formula & symmetry & system & theory & remark & result \\
\hline
non-crystalline RuO$_2$ skin on Ru(0001) carrying 3.8 OH groups per nm² (native oxide of ruthenium, modelled) & - & reaction Ru(tmm)(CO)3 → Ru(tmm)(CO)2* + CO* (and then CO leaves to the gas; Ru(tmm)(CO)3 = tricarbonyl(trimethylenemethane)ruthenium), 1.57 nm² supercell & RPBE//r2SCAN+rVV10 & r2SCAN+rVV10 missed its lab check on barriers; includes a change of the surface's moments; its electronic state is in doubt; one patch of a glass that a learned potential made; the adsorbed molecule has a nearly broken bond & ΔE‡ (from the adsorbed state) 0.65 eV \\
atomic Ti adlayer on Si-terminated C54-TiSi$_2$(111) & - & surface cell area 1.36 nm² & rev-vdW-DF2 & the surface itself rearranges; lies above a mixture of thinner and denser layers in rev-vdW-DF2; the program warned about an electronic state; may be far too high, as forms that rebuild the surface were set aside & Φ at 5.9 adsorbates per nm² 3.88 eV; average Bader charge per adsorbate at a coverage of 5.9 nm⁻² 0.95 e \\
threefold-coordinated Si atom with one dangling bond and three Si neighbours, near the interface between Al$_2$O$_3$ and Si(001) & - & 0.9 Å into the Si from interface 1, the upper (001) face of Si against Al2O3, total charge 0, reaction: Si-H + H′2 → Si-H′ + HH′ & r2SCAN & one path at one site in one model; more than one step, with one saddle converged; the same calculation in HSE06 missed its lab check & activation energy of the forward reaction 1.63 eV; activation energy for the reverse reaction, E$_a$,r 1.63 eV \\
α-quartz SiO2 & P3221 & B on Si's site next to Ge on Si's site, charge +1, spin 1, about C1 symmetry, nucleus: O with 2 Si at 1.59 to 1.63 Å, 2.6 Å from the atom with the most spin & HSE06 & HSE06, which gave the structure, may spread the hole too far & smallest-magnitude principal value of the ¹⁷O hyperfine tensor 2.30 MHz; oxygen-17 hyperfine interaction tensor eigenvalue with the middle absolute value 2.35 MHz; largest-magnitude principal value of the ¹⁷O hyperfine tensor -11.6 MHz; core-polarization contribution to the ¹⁷O isotropic hyperfine coupling constant 3.77 MHz \\
Hf$_5$Si$_3$ & P6$_3$/mcm & structure optimized with r2SCAN & HSE06 & - & resistivity–mean free path product for transport along a, constant-λ approximation 31.5 ×10⁻¹⁶ Ω m²; (ρ₀λ)_c, constant mean free path 17.4 ×10⁻¹⁶ Ω m²; ρ×λ figure of merit (constant mean free path, from the isotropic average of the conductivity tensor) 24.8 ×10⁻¹⁶ Ω m² \\
non-crystalline In–Ga–Zn oxide with [In]:[Ga]:[Zn] = 1:4:1 & - & O atom (bonded to 2 Ga and 1 Zn; 3.46 Å from the defect) at an O vacancy (charge 0; the missing O was bonded to 3 Ga; nearest metals Ga at 1.6 Å, Ga at 1.7 Å, Ga at 2.4 Å, Ga at 2.8 Å and Ga at 3.2 Å) & r2SCAN & such values missed their lab check; a learned potential made the glass & ¹⁷O quadrupole coupling C_Q (eQV_zz/h) 5.81 MHz; quadrupolar asymmetry 0.28 \\
hydroxylated monoclinic HfO$_2$($\bar{1}$11) slab carrying 2.3 bridging and 2.3 terminal OH groups per square nanometer & - & band of the bend of OH bonded to two Hf (mixed with the Hf-O stretch of OH bonded to two Hf; the 5th highest in wavenumber of 5 such; one mode per cell) at the reacting site after the step O-HfCl3* + H2O → O-HfCl2(OH)* + HCl (earlier: HfCl4 binds at O-H and loses Cl as HCl), cell area 1.3 nm² & PBEsol & not checked against measurements; the product may have lower forms; rough, from few k-points & infrared band strength per cell, summed over the two in-plane axes 120 km/mol \\
interstitial O at the metastable form of the coincidence interface of Si-terminated NiSi2(111) with O-terminated α-quartz SiO2(0001) & - & most stable site, one solute atom per 0.88 nm², matched at 7:4 surface cells, rotated by 19.1°, SiO2 strained by 2.4% and 2.4% & r2SCAN & an idealized interface, with no sites tried inside the SiO2; the partner has distorted; the clean interface may be only metastable & nearest Si neighbor distance of the O solute 1.65 Å; net Bader charge of the O solute -1.67 e; oxygen solute atomic volume from Voronoi analysis 17.9 Å3 \\
bare RuAl (110) substrate & - & C atom (bonded to 3 F, and to Ru of the surface) of intact adsorbed CF3, θ = 1.00 nm⁻² & r2SCAN ΔSCF on r2SCAN+rVV10 geometries & its lab check passed, but had no case like this; at best metastable, as a reacted form is lower & C 1s core-level binding energy relative to E$_F$ (calibrated against one experimental peak) 289.26 eV \\
polar orthorhombic ZrO$_2$ with Ge substituting for 6.25% of the cations & - & fully relaxed, one Zr$_{30}$Ge$_2$O$_{64}$ SQS, uniform switching through the tetragonal P4_2/nmc structure & r2SCAN & not checked against measurements & barrier height for polarization switching 17.3 meV per formula unit; end-point energy difference of the switching path (final minus initial) at fixed dopant arrangement 10.0 meV per formula unit; c-axis spontaneous polarization, half the polarization change on switching 40.7 μC/cm² \\
AsGa & F$\bar{4}$3m & substitutional Cu on the Ga site at the Ga-core 90° Shockley partial, Burgers vector 1/6⟨112⟩, line along ⟨110⟩, glide plane (111), core structure: glide set, with the double-period reconstruction, one defect per 16.0 Å of line & HSE06 on r2SCAN geometries & the same calculation in r2SCAN missed its lab check in Si & binding energy to the dislocation (positive = attractive) for a mid-gap Fermi level, charge state 0 at the core and -2 in the bulk 0.81 eV; defect–dislocation binding energy for q = 0, positive for attraction 1.56 eV; defect–dislocation binding energy for q = -2, positive for attraction -0.16 eV \\
C$_2$H$_2$* → CHC* + H* on Rh(111) already carrying 4.0 × 10¹⁴ CH$_3$C/cm² & - & surface cell area 1.01 nm² & RPBE//rev-vdW-DF2 & - & activation energy (E$_a$) relative to the adsorbed reactant state 1.05 eV; E$_a$,rev (from separately adsorbed products) 0.70 eV; ΔE$_{TS}$ relative to the clean surface (gas-phase reference for both) 0.26 eV \\
cuprite Cu$_2$O & - & F$_{O}$ center & r2SCAN & - & QTAIM charge of the F atom with the defect in the +1 charge state -0.75 e; QTAIM charge of the F atom with the defect in the 0 charge state -0.78 e; QTAIM charge of the F atom with the defect in the -1 charge state -0.81 e \\
SiH$_3$* → SiH$_2$* + H* on Si/Ti-terminated Ti$_5$Si$_3$(0001) & - & - & optB88-vdW//rev-vdW-DF2 & not checked against measurements; the program warned about an electronic state & reaction energy with each species adsorbed separately -0.61 eV \\
ligand substitution in water ([VO$_2$(H$_2$O)$_4$]⁺ + C$_2$H$_4$O$_2$ ⇄ [VO$_2$(C$_2$H$_4$O$_2$)(H$_2$O)$_3$]⁺ + H$_2$O) & - & ligand, in any protonation state: acetate & PBE0-D3(BJ)/SMD//B3LYP-D4 with 12 explicit outer waters & not checked against measurements, and ωB97M-V/SMD's mean absolute error on binding constants is 1.8 log units & log_10 K (25 °C) -0.3 \\
surface reaction MoO(CH$_3$)Cl_ads → MoO(CH$_3$)_ads + Cl_ads on single-crystal Mo(110) & - & - & RPBE//rev-vdW-DF2 & - & activation energy (E$_a$) relative to the adsorbed reactant state 0.01 eV \\
Si$_2$W & I4/mmm & isolated 1.17 nm thick (001) slab, 9 atomic layers, Si termination top and bottom, bulk-truncated d$_{12}$(Si–W) = 1.29 Å & RPBE on rescaled r2SCAN geometries & - & g(E$_F$), electronic density of states per atom at the Fermi level 0.488 states/(eV atom) \\
SiGe (F-43m) at a substitutional Ga doping level of 2.2×10²⁰ cm⁻³ (Si-site dopant fraction x = 0.926%) & - & chemically ordered alloy, periodic neutral impurities, r2SCAN lattice of the undoped host, spin-orbit coupling neglected & TASK on r2SCAN geometries & not checked against measurements & E$_{VBM}$ − E$_F$ 0.148 eV; depth of E$_F$ below the CB edge 1.226 eV \\
a-Ta$_2$O$_5$ (4.7 OH/nm²) & - & reaction [C5H7O2]* + HfCl4 → Cl* + [C5H7O2]HfCl3* at a full inhibitor layer of acetylacetone (enol) (bound by Hacac + OH* → C5H7O2* + H2O; 3.1 per nm²), less one molecule per cell,, 1.27 nm² supercell & HSE06-D3(BJ)//r2SCAN+rVV10 & not checked against measurements; one patch of a glass that a learned potential made; the slab has a lower form & ΔE$_{rxn}$ (separated reactants → adsorbed products) -1.04 eV \\
the gas-phase dissociative electron attachment e⁻ + TaF2(OH) → TaF2 + OH⁻ & - & - & PBE0-D3(BJ)//ωB97X-D3(BJ) & not checked against measurements; a ground state's spin is unsure & thermochemical threshold E$_{th}$(0 K) 3.74 eV \\
surface reaction Co(acac)2(ads) → Co(acac)(ads) + acac(ads) on Co(0001) & - & acac: acetylacetonate & harmonic transition-state theory on r2SCAN+rVV10//rev-vdW-DF2 & the same calculation in rev-vdW-DF2 missed its lab check on barriers; its magnetic state may differ from rev-vdW-DF2's; may be bound too weakly, as this method favours another spin; it probably has a faster way to split; only an estimate, as no saddle converged & base-10 logarithm of the forward reaction rate constant in s⁻¹ at 200 °C 2.6; base-10 logarithm of the forward reaction rate constant in s⁻¹ at 300 °C 4.3; base-10 logarithm of the forward reaction rate constant in s⁻¹ at 400 °C 5.5; 300 °C reverse rate constant per site at unit coverages, log10(k/s⁻¹) 2.7; base-10 logarithm of the reactive sticking coefficient at 300 °C 0.0 \\
gas-phase reaction Zr(iPr)4 → ZrH(iPr)3 + propene & - & - & PBE0-D3(BJ) & not checked against measurements & heat of reaction at 298 K (ΔH, negative if exothermic) 110.4 kJ/mol; ΔS$_{rxn}$ at 298 K and 1 bar 141 J/(mol K) \\
dissociation of AsO(OH)$_2$⁺ into AsO(OH)⁺ and OH in the gas phase & - & - & ωB97M-V//ωB97X-D3(BJ) & not checked against measurements & fragmentation energy at 0 K 2.89 eV \\
non-crystalline In–Ga–Zn oxide with [In]:[Ga]:[Zn] = 1:2:1 & - & Ga atom (bonded to 4 O; 3.06 Å from the defect) (the lower in shift of 2 such) at interstitial H (charge +1; as a hydroxyl; nearest metals Ga at 2.4 Å, Ga at 2.4 Å, Zn at 2.4 Å, Ga at 2.7 Å and Zn at 2.8 Å) & r2SCAN & not checked against measurements; a learned potential made the glass; without the cell's charged background, about 0.2 eV higher per unit of positive charge; with the core hole its sign may differ & initial-state gallium 1s core-electron binding energy minus its mean value in the film without defects -0.11 eV; initial-state Ga 1s core-level binding energy shift relative to the same atom in the defect-free structure 0.04 eV \\